Calculated properties

Co(VO)2(PO4)2·4H2O (space group P-1) by r2SCAN+U => net magnetic moment 0.00 μB per atom
LaPdAl3 (space group Pnma) by DFT (r2SCAN) => mean Bader charge (La) 1.24 e, mean Bader charge (Pd) -3.36 e, mean Bader charge (Al) 0.71 e
triclinic C15H18O2 (space group P-1, triclinic) by r2SCAN+rVV10 => electron mass (at 10° from a) 1.7 m_e, electron mass (at 11° from [011]) 3.8 m_e, electron mass (at 10° from [1−11]) 15 m_e
tetragonal Ba2Au5Ga2 (space group P4/mmm, tetragonal) by DFT (r2SCAN) => mean Bader charge (Ba) 1.38 e, mean Bader charge (Au) -0.72 e, mean Bader charge (Ga) 0.41 e
orthorhombic SrLaCuSi3 (space group Fmmm, orthorhombic) by DFT (r2SCAN) => absorption of a small sphere in water (400 to 700 nm) 13 μm²/μm³, absorption of a small sphere in water (700 to 1350 nm) 5.6 μm²/μm³
orthorhombic magnesium orthovanadate (space group Cmce, orthorhombic) by r2SCAN + SOC => valence spin splitting 0.00 meV, valence spin splitting coefficient α 0.00 eV Å, conduction spin splitting 0.00 meV, conduction spin splitting coefficient α 0.00 eV Å
cubic ZrFeZn4 (space group F-43m, cubic) by DFT (r2SCAN) => net magnetic moment 0.00 μB per atom
tetragonal La5Mg2Al (space group I4/mmm, tetragonal) by DFT (r2SCAN) => states at the Fermi level 1.12 per eV per atom